{"compound": "ordered Mg0.25Cd0.75Te", "space_group": "Cm, monoclinic", "system": "biaxial ε∥ = +1.2%, (010) plane", "method": "DFT (PBEsol)", "first-shell Cd bond distance (max.) [Å]": 2.823, "strain perpendicular to the (010) plane [%]": -1.175}